Simulation summary

r2SCAN meta-GGA predicts that As_Ga at the Ga core of the Lomer edge dislocation in gallium phosphide (space group F-43m, No. 216) (Burgers vector 1/2⟨110⟩, line along ⟨110⟩, glide plane (001), core structure: 5/7 ring, one defect per 15.4 Å of line) (remark: the crystal between the cell's cores is strongly sheared) has a nearest-neighbor distance of As in bulk, q = +1 of 2.44 Å, a Löwdin charge of As in the bulk, charge state +1 of 0.32 e and a Hirshfeld moment on the As atom in the bulk crystal (q = +1) of 0.10 μB.